Simulation summary

Crystal; Case; Method; Remark; ¹¹⁵In nuclear quadrupole coupling constant (C_Q) [MHz]; Asymmetry parameter of the nuclear quadrupole interaction
melt-quenched amorphous InGaZnO4 (quench rate 270 K/ps); "In atom (with a share of the trapped electrons; neighbours O at 2.11, 2.14, 2.16 and 2.19 Å; nearest metal In at 2.85 Å; 4.11 Å from the defect) at interstitial H (charge -1; as a hydroxyl; nearest metals Ga at 2.2 Å, In at 2.6 Å, In at 2.6 Å, Zn at 2.9 Å and In at 3.4 Å)"; r²SCAN; "such values missed their lab check, which had only other elements; a learned potential made the glass; it may ionize in a larger cell; metals trap two of the electrons, and in HSE06 such forms are almost never as stable as charge +1"; 182; 0.25